[MACE-MPA-0 (machine-learned potential)] MgMnCoPt (F-43m), on the lattice of MgMnRhPt: G_Hill = 39.01 GPa, VRH-averaged elastic modulus E = 104.1 GPa, elastic modulus C11 = 116.8 GPa, elastic modulus C12 = 99.04 GPa, elastic modulus C44 = 91.81 GPa, νH = 0.335
[PET-OMat-S (machine-learned potential)] Na2LiVH6 (Fm-3m): G_Hill = 23.79 GPa, VRH-averaged elastic modulus E = 58.21 GPa, elastic modulus C11 = 61.74 GPa, elastic modulus C12 = 21.73 GPa, elastic modulus C44 = 26.71 GPa, νH = 0.223
[PET-OMAD-S (machine-learned potential)] Ga4Y3N7 (R3m): G_Hill = 25.34 GPa, VRH-averaged elastic modulus E = 71.51 GPa, elastic modulus C11 = 209.7 GPa, elastic modulus C12 = 93.49 GPa, elastic modulus C13 = 82.61 GPa, elastic modulus C33 = 278.7 GPa
[PET-MAD-S 1.6 (machine-learned potential)] Ba2Ca2Hg4BiSb3 (Cm): G_Hill = 11.92 GPa, VRH-averaged elastic modulus E = 31.88 GPa, νH = 0.338, speed of sound (longitudinal, polycrystalline) = 2.525 km s⁻¹, isotropic aggregate VS = 1.250 km s⁻¹, Debye temperature derived from elastic moduli = 132.4 K
[MACE-MPA-0 (machine-learned potential)] Sc10CoRu (P-1): G_Hill = 27.90 GPa, VRH-averaged elastic modulus E = 71.92 GPa, νH = 0.289, speed of sound (longitudinal, polycrystalline) = 4.944 km s⁻¹, isotropic aggregate VS = 2.694 km s⁻¹, Debye temperature derived from elastic moduli = 319.5 K
[DFT (PBEsol)] AsGaCl6 (R-3): G_Hill = 23.41 GPa, VRH-averaged elastic modulus E = 56.82 GPa, elastic modulus C11 = 56.40 GPa, elastic modulus C12 = 9.50 GPa, elastic modulus C13 = 25.38 GPa
[PET-MAD-S 1.6 (machine-learned potential)] RuIn2 (P4/mmm): G_Hill = 57.16 GPa, VRH-averaged elastic modulus E = 146.1 GPa, νH = 0.278, speed of sound (longitudinal, polycrystalline) = 4.648 km s⁻¹, isotropic aggregate VS = 2.579 km s⁻¹, Debye temperature derived from elastic moduli = 308.5 K
[PET-OMat-S (machine-learned potential)] TaMo2Si3C6 (P3m1): G_Hill = 76.69 GPa, VRH-averaged elastic modulus E = 203.8 GPa, elastic modulus C11 = 307.3 GPa, elastic modulus C12 = 119.2 GPa, elastic modulus C13 = 137.8 GPa, elastic modulus C33 = 399.7 GPa